Calculations on perovskite SrTiO3 with 6 Pb for Sr in 8 formula units (one quasi-random cell, stress-free) with r2SCAN+rVV10 (remark: not checked against measurements) yield a relative energy ΔE referenced to 0.25 perovskite SrTiO3 and 0.75 perovskite PbTiO3 of 17.7 meV per formula unit.